Simulation summary

InGaZnO4 (P2/m, no. 10), defect pair of a zinc-on-gallium antisite and magnesium substituting for zinc (ZnGa–MgZn), an ordered alloy | HSE06 hybrid DFT | E_bind for p-type limit, E_F = E_v (energy cost of separating the pair): -0.01 eV | E_bind for E_F = E_v + E_g/2 (energy cost of separating the pair): 0.04 eV | E_bind for n-type limit, E_F = E_c (energy cost of separating the pair): 0.04 eV | E_bind for neutral defects (energy cost of separating the pair): 0.04 eV
alpha-quartz SiO2 (P3221, no. 154), defect pair of a fluorine interstitial defect and sulfur substituting for oxygen (F_i–S_O) | HSE06 hybrid DFT (remark: F_i can rearrange into a lower defect) | E_bind for (S_O–F_i)⁺¹ formed from S_O⁺¹ + F_i⁰ (energy cost of separating the pair): 2.86 eV | E_bind for (S_O–F_i)⁰ formed from S_O⁰ + F_i⁰ (energy cost of separating the pair): 2.11 eV | E_bind for (S_O–F_i)⁻¹ formed from S_O⁰ + F_i⁻¹ (energy cost of separating the pair): 0.45 eV
monoclinic HfO2 (P21/c, no. 14), defect pair of nitrogen substituting for oxygen and calcium substituting for hafnium (NO–CaHf) | r2SCAN meta-GGA (remark: the host may rearrange around N_O(+3)) | E_bind for (Ca_Hf–N_O)⁺¹ formed from Ca_Hf⁻² + N_O⁺³ (energy cost of separating the pair): 2.34 eV
HfZrO4 (Pc, no. 7), defect pair of tantalum substituting for hafnium and silicon substituting for hafnium (TaHf–SiHf), an ordered alloy | r2SCAN meta-GGA | E_bind for (Si_Hf–Ta_Hf)⁺² formed from Si_Hf⁺¹ + Ta_Hf⁺¹ (energy cost of separating the pair): 0.17 eV | E_bind for (Si_Hf–Ta_Hf)⁺¹ formed from Si_Hf⁰ + Ta_Hf⁺¹ (energy cost of separating the pair): 0.38 eV | E_bind for (Si_Hf–Ta_Hf)⁻¹ formed from Si_Hf⁻¹ + Ta_Hf⁰ (energy cost of separating the pair): 0.36 eV
wurtzite ZnO (P63mc), Ga on Zn's site next to In on Zn's site | PBE0 | E_bind for (Ga_Zn–In_Zn)⁺² formed from Ga_Zn⁺¹ + In_Zn⁺¹ (energy cost of separating the pair): -0.49 eV
h-BN, defect pair of magnesium substituting for boron and beryllium substituting for boron (MgB–BeB) | HSE06 hybrid DFT (remark: Be_B–Mg_B(+2) can rearrange into a lower defect) | E_bind for p-type limit, E_F = E_v (energy cost of separating the pair): 1.25 eV
monoclinic ZrO2, defect pair of a fluorine interstitial defect and germanium substituting for zirconium (F_i–Ge_Zr) | PBE0 (remark: Ge_Zr–F_i(+2) can rearrange into a lower defect; Ge_Zr–F_i can rearrange into a lower defect; the host may rearrange around Ge_Zr–F_i(+2); F_i(+1) can rearrange into a lower defect; F_i can rearrange into a lower defect) | E_bind for (Ge_Zr–F_i)⁺² formed from Ge_Zr⁺¹ + F_i⁺¹ (energy cost of separating the pair): 0.14 eV
diamond cubic Si (Fd-3m, no. 227), defect pair of a fluorine interstitial defect and a silicon vacancy (F_i–Vac_Si) | r2SCAN meta-GGA | E_bind for (Vac_Si–F_i)⁺¹ formed from Vac_Si⁰ + F_i⁺¹ (energy cost of separating the pair): 2.30 eV | E_bind for (Vac_Si–F_i)⁰ formed from Vac_Si⁻¹ + F_i⁺¹ (energy cost of separating the pair): 2.56 eV | E_bind for (Vac_Si–F_i)⁻¹ formed from Vac_Si⁰ + F_i⁻¹ (energy cost of separating the pair): 2.51 eV
wurtzite GaN, defect pair of magnesium substituting for gallium and beryllium substituting for gallium (MgGa–BeGa) | HSE06 hybrid DFT | E_bind for (Be_Ga–Mg_Ga)⁻¹ formed from Be_Ga⁰ + Mg_Ga⁻¹ (energy cost of separating the pair): 0.08 eV | E_bind for (Be_Ga–Mg_Ga)⁻² formed from Be_Ga⁻¹ + Mg_Ga⁻¹ (energy cost of separating the pair): -0.45 eV
α-Al2O3 (R-3c), Mg on Al's site next to Zn on Al's site | PBE0 | E_bind for (Mg_Al–Zn_Al)⁺¹ formed from Mg_Al⁰ + Zn_Al⁺¹ (energy cost of separating the pair): 0.28 eV | E_bind for (Mg_Al–Zn_Al)⁰ formed from Mg_Al⁰ + Zn_Al⁰ (energy cost of separating the pair): 0.41 eV | E_bind for (Mg_Al–Zn_Al)⁻¹ formed from Mg_Al⁻¹ + Zn_Al⁰ (energy cost of separating the pair): 0.18 eV | E_bind for (Mg_Al–Zn_Al)⁻² formed from Mg_Al⁻¹ + Zn_Al⁻¹ (energy cost of separating the pair): -0.46 eV
rutile SnO2 (P42/mnm, no. 136), defect pair of tantalum substituting for tin and fluorine substituting for oxygen (TaSn–FO) | HSE06 hybrid DFT | E_bind for (F_O–Ta_Sn)⁺² formed from F_O⁺¹ + Ta_Sn⁺¹ (energy cost of separating the pair): -0.37 eV
4H-SiC (P63mc, no. 186), defect pair of titanium substituting for silicon and sulfur substituting for carbon (TiSi–SC) | r2SCAN meta-GGA | E_bind for (S_C–Ti_Si)⁺² formed from S_C⁺² + Ti_Si⁰ (energy cost of separating the pair): 0.82 eV | E_bind for (S_C–Ti_Si)⁺¹ formed from S_C⁺¹ + Ti_Si⁰ (energy cost of separating the pair): 1.31 eV | E_bind for (S_C–Ti_Si)⁰ formed from S_C⁰ + Ti_Si⁰ (energy cost of separating the pair): 1.42 eV